Q: What does r2SCAN give for Mn5FeGa2 (P-4m2)?
A: The density is 7.45 g/cm³, the cohesive energy is 3.46 eV/atom and the states at Fermi level is 0.45 per eV per atom.

Q: What does r2SCAN+D4 give for yttrium bromide (P63/mmc, no. 194)?
A: The density is 3.49 g/cm³ and the energy above competing phases is 93 meV/atom.
As measured, YBr3 (FeCl3 type, R-3) has a density of 3.95 g/cm³.

Task: estimate the r2SCAN result for CsTiBr3 (Cmcm, no. 63).
Answer: density 4.26 g/cm³, energy above competing phases -50 meV/atom and cohesive energy 3.58 eV/atom

Q: What does PBE give for Ta3MoB2 (Fmm2, no. 42)?
A: The density is 13.69 g/cm³, the energy above competing phases is 106 meV/atom, the cohesive energy is 7.69 eV/atom and the states at Fermi level is 0.54 per eV per atom.